DFT results

r2SCAN with semicore states gives an O atom (bonded to 1 In and 2 Ga at 1.82 to 2.26 Å) in reduced-density amorphous InGaZnO$_4$ (ρ = 4.75 g cm⁻³) (pristine, quenched model 6) (remark: such values missed their lab check; a learned potential made the glass) an electric quadrupole coupling constant C_Q of the O-17 nucleus of 5.55 MHz.